First-principles data

## Pb2GeO4 (P42/mbc), neutral O vacancy
r²SCAN+rVV10 results
net magnetic moment of the vacancy supercell relative to the pristine supercell: 0.00 μB

## BiSbTe3 (R3m), neutral Sb vacancy
r²SCAN+rVV10 results
net magnetic moment of the vacancy supercell relative to the pristine supercell: 0.00 μB

## Sr2ScCrAsO3 (P4/nmm), neutral O vacancy
r2SCAN results
net magnetic moment of the vacancy supercell relative to the pristine supercell: 0.11 μB

## CaGe$_4$O$_9$ (C2, monoclinic), Vac$_{\mathrm{Ge}}^{0}$ defect
r2SCAN results
net magnetic moment of the vacancy supercell relative to the pristine supercell: 0.00 μB

## Nd4Pt3Ga16 (P4/mmm), neutral Ga vacancy
r2SCAN results
remark: 4f moments left out
net magnetic moment of the vacancy supercell relative to the pristine supercell: 0.00 μB

## ordered Hf$_{0.25}$Ti$_{0.75}$N (Cmmm, orthorhombic), Vac$_{\mathrm{N}}^{0}$ defect
r2SCAN results
net magnetic moment of the vacancy supercell relative to the pristine supercell: 0.00 μB

## ScBO$_3$ (scandium orthoborate) (C2/c, monoclinic), Vac$_{\mathrm{O}}^{0}$ defect
r2SCAN results
net magnetic moment of the vacancy supercell relative to the pristine supercell: 0.00 μB

## V$_2$AlN (P6$_3$/mmc, hexagonal), Va$_{\mathrm{Al}}^{0}$ defect
r2SCAN results
net magnetic moment of the vacancy supercell relative to the pristine supercell: 0.02 μB